First-principles data

A (101̄0) slab of InAg₂Ca (thickness ≈ 8 Å, indices referred to the ordered cell, Zn substituted for the outermost Ag) was studied in PBEsol (remark: doubtful), where its N(E) within ~0.2 eV of EF equals 0.467 states/eV per atom.
the ordered Ba₀.₈Ca₀.₂F₂(100) surface (space group I4/m, No. 87) (9.5 Å thick layer) was studied in PBEsol, where its EA equals 1.18 eV.
Within HSE03, ordered LaSi₀.₈₇₅Ge₀.₁₂₅ (space group Cm, No. 8) is found to have a N(E) within ~0.4 eV of EF of 0.677 states/eV per atom and an E_mix (ref. LaGe and LaSi, both Cmcm) of 2.366 meV/atom.
A 2D form of Mo₂TiS₅Se (space group Cm, No. 8) (number of layers: 2) was studied in EV93 (remark: doubtful), where its EA equals 5.41 eV.